Sc2CuNi5Ge (Cm)
functional: SevenNet-0 (machine-learned potential)
G_H: 35.46 GPa
isotropic Young's modulus in the Voigt–Reuss–Hill (VRH) scheme: 98.04 GPa
highest zone-center phonon frequency of the computed cell: 337.1 cm⁻¹
enthalpy of mixing ΔH_mix from the C2/m end members Sc2Ni6Ge and Sc2Cu6Ge: -6.196 meV per atom
isotropic Poisson ratio (VRH): 0.382
longitudinal wave speed c_L in a polycrystal: 5.158 km/s

LaAuGaAl2 (Imm2)
functional: PET-OMat-S (machine-learned potential)
G_H: 41.00 GPa
isotropic Young's modulus in the Voigt–Reuss–Hill (VRH) scheme: 105.2 GPa
isotropic Poisson ratio (VRH): 0.282
longitudinal wave speed c_L in a polycrystal: 4.316 km/s
polycrystalline transverse sound velocity: 2.377 km/s
Debye temperature from elastic constants: 285.8 K

CoPt3Ni3 (R3m)
functional: EAM (force field)
G_H: 60.35 GPa
isotropic Young's modulus in the Voigt–Reuss–Hill (VRH) scheme: 164.0 GPa
C11: 290.8 GPa
C12: 160.0 GPa
C13: 137.4 GPa
C33: 292.0 GPa

Mn9Si2Ge (P-3m1)
functional: PET-OMat-S (machine-learned potential)
G_H: 68.38 GPa
isotropic Young's modulus in the Voigt–Reuss–Hill (VRH) scheme: 174.6 GPa
highest zone-center phonon frequency of the computed cell: 357.7 cm⁻¹
enthalpy of mixing ΔH_mix from the Pm-3m end members Mn3Ge and Mn3Si: 4.582 meV per atom
isotropic Poisson ratio (VRH): 0.277
longitudinal wave speed c_L in a polycrystal: 5.531 km/s

Ti2NbCo4Ge4 (Immm)
functional: MACE-MPA-0 (machine-learned potential)
G_H: 80.99 GPa
isotropic Young's modulus in the Voigt–Reuss–Hill (VRH) scheme: 211.9 GPa
highest zone-center phonon frequency of the computed cell: 325.6 cm⁻¹
enthalpy of mixing ΔH_mix from the Immm end members Ti3Co4Ge4 and Nb3Co4Ge4: -1.464 meV per atom
isotropic Poisson ratio (VRH): 0.308
longitudinal wave speed c_L in a polycrystal: 6.122 km/s

Te2AsPS (C2/m)
functional: rVV10
G_H: 22.40 GPa
isotropic Young's modulus in the Voigt–Reuss–Hill (VRH) scheme: 56.21 GPa
highest zone-center phonon frequency of the computed cell: 276.9 cm⁻¹
isotropic Poisson ratio (VRH): 0.254

Ni2Nb4S8Te3Se (P1)
functional: rVV10
G_H: 17.51 GPa
isotropic Young's modulus in the Voigt–Reuss–Hill (VRH) scheme: 45.62 GPa
highest zone-center phonon frequency of the computed cell: 356.3 cm⁻¹
enthalpy of mixing ΔH_mix from the C2/m end members NiNb2S4Se2 and NiNb2S4Te2: 0.470 meV per atom
isotropic Poisson ratio (VRH): 0.303

PtNi2Cu3 (Cm)
functional: DFT-r2SCAN
G_H: 71.73 GPa
isotropic Young's modulus in the Voigt–Reuss–Hill (VRH) scheme: 192.2 GPa
isotropic Poisson ratio (VRH): 0.340
longitudinal wave speed c_L in a polycrystal: 5.012 km/s
polycrystalline transverse sound velocity: 2.469 km/s
Debye temperature from elastic constants: 362.2 K

Ga3AlP2Sb2 (R3m)
functional: SevenNet-0 (machine-learned potential)
G_H: 16.86 GPa
isotropic Young's modulus in the Voigt–Reuss–Hill (VRH) scheme: 45.19 GPa
C11: 70.67 GPa
C12: 33.50 GPa
C13: 31.90 GPa
C33: 90.74 GPa

ScGa2F9 (P-3m1)
functional: PET-MAD-S 1.6 (machine-learned potential)
G_H: 52.97 GPa
isotropic Young's modulus in the Voigt–Reuss–Hill (VRH) scheme: 137.4 GPa
highest zone-center phonon frequency of the computed cell: 692.6 cm⁻¹
isotropic Poisson ratio (VRH): 0.297
longitudinal wave speed c_L in a polycrystal: 7.302 km/s
polycrystalline transverse sound velocity: 3.923 km/s

Li2BeSiSe4 (I-4)
functional: DFT-PBEsol
G_H: 19.72 GPa
isotropic Young's modulus in the Voigt–Reuss–Hill (VRH) scheme: 51.38 GPa
C11: 67.67 GPa
C12: 25.06 GPa

MgNb2Ir2 (P4/mbm)
functional: PET-OMat-S (machine-learned potential)
G_H: 44.25 GPa
isotropic Young's modulus in the Voigt–Reuss–Hill (VRH) scheme: 122.9 GPa
C11: 201.0 GPa
C12: 180.2 GPa
C13: 149.6 GPa
C33: 309.4 GPa

TaNb3Ru12 (Im-3m)
functional: PET-MAD-S 1.6 (machine-learned potential)
G_H: 88.49 GPa
isotropic Young's modulus in the Voigt–Reuss–Hill (VRH) scheme: 236.6 GPa
highest zone-center phonon frequency of the computed cell: 211.6 cm⁻¹
enthalpy of mixing ΔH_mix from the Pm-3m end members NbRu3 and TaRu3: -1.721 meV per atom
isotropic Poisson ratio (VRH): 0.337
longitudinal wave speed c_L in a polycrystal: 5.488 km/s

SrCa2LaNi8 (R3m)
functional: SevenNet-0 (machine-learned potential)
G_H: 27.35 GPa
isotropic Young's modulus in the Voigt–Reuss–Hill (VRH) scheme: 74.64 GPa
C11: 134.3 GPa
C12: 74.78 GPa
C13: 67.03 GPa
C33: 140.4 GPa

Rb4NaAgLi2Te4 (I-42m)
functional: DFT-PBEsol
G_H: 10.28 GPa
isotropic Young's modulus in the Voigt–Reuss–Hill (VRH) scheme: 26.38 GPa
highest zone-center phonon frequency of the computed cell: 274.6 cm⁻¹
enthalpy of mixing ΔH_mix from the P-4m2 end members Rb2NaLiTe2 and Rb2AgLiTe2: 2.981 meV per atom
isotropic Poisson ratio (VRH): 0.284
longitudinal wave speed c_L in a polycrystal: 2.842 km/s

Pt4Si (P4/nmm)
functional: SevenNet-0 (machine-learned potential)
G_H: 45.54 GPa
isotropic Young's modulus in the Voigt–Reuss–Hill (VRH) scheme: 128.1 GPa
C11: 284.4 GPa
C12: 210.0 GPa
C13: 203.3 GPa
C33: 257.0 GPa

Mg2AsP7 (P1)
functional: DFT-PBEsol
G_H: 35.39 GPa
isotropic Young's modulus in the Voigt–Reuss–Hill (VRH) scheme: 88.71 GPa
highest zone-center phonon frequency of the computed cell: 470.2 cm⁻¹
median energy of optical excitations: 3.940 eV
enthalpy of mixing ΔH_mix from the P21/c end members MgP4 and MgAs4: 11.45 meV per atom
isotropic Poisson ratio (VRH): 0.253

Zr2N2Te (P63/mmc)
functional: PET-OMAD-S (machine-learned potential)
G_H: 67.46 GPa
isotropic Young's modulus in the Voigt–Reuss–Hill (VRH) scheme: 173.8 GPa
C11: 232.5 GPa
C12: 117.7 GPa
C13: 79.88 GPa
C33: 215.4 GPa

GaAl2P2As (I-4m2)
functional: DFT (LDA)
G_H: 46.65 GPa
isotropic Young's modulus in the Voigt–Reuss–Hill (VRH) scheme: 118.5 GPa
C11: 157.8 GPa
C12: 35.59 GPa

Cs4BeAsP (R3m)
functional: PBE0+SOC
G_H: 6.38 GPa
isotropic Young's modulus in the Voigt–Reuss–Hill (VRH) scheme: 16.61 GPa
highest zone-center phonon frequency of the computed cell: 820.7 cm⁻¹
enthalpy of mixing ΔH_mix from the R-3m end members Cs4BeP2 and Cs4BeAs2: 0.344 meV per atom
isotropic Poisson ratio (VRH): 0.303
longitudinal wave speed c_L in a polycrystal: 2.490 km/s

WPt5Cu4 (P4/mmm)
functional: PET-OMat-S (machine-learned potential)
G_H: 69.85 GPa
isotropic Young's modulus in the Voigt–Reuss–Hill (VRH) scheme: 187.3 GPa
C11: 319.3 GPa
C12: 120.2 GPa
C13: 171.8 GPa
C33: 216.3 GPa

Ba2CdAsP (Ima2)
functional: PET-OMat-S (machine-learned potential)
G_H: 14.78 GPa
isotropic Young's modulus in the Voigt–Reuss–Hill (VRH) scheme: 39.18 GPa
highest zone-center phonon frequency of the computed cell: 229.1 cm⁻¹
enthalpy of mixing ΔH_mix from the Ibam end members Ba2CdAs2 and Ba2CdP2: 1.743 meV per atom
isotropic Poisson ratio (VRH): 0.325
longitudinal wave speed c_L in a polycrystal: 3.368 km/s

RaF2 (Fm-3m)
functional: HISS
G_H: 23.57 GPa
isotropic Young's modulus in the Voigt–Reuss–Hill (VRH) scheme: 61.97 GPa
C11: 85.07 GPa
C12: 41.05 GPa
C44: 24.67 GPa
isotropic Poisson ratio (VRH): 0.315

RhPt2Zn (I4/mmm)
functional: PET-OMat-S (machine-learned potential)
G_H: 62.40 GPa
isotropic Young's modulus in the Voigt–Reuss–Hill (VRH) scheme: 169.5 GPa
C11: 254.1 GPa
C12: 179.4 GPa
C13: 169.5 GPa
C33: 252.8 GPa